DFT results

When YRuSi in P4/nmm, no. 129 is calculated with DFT (LDA), the density of states within about 0.2 eV of the Fermi level is 0.689 states/eV per atom.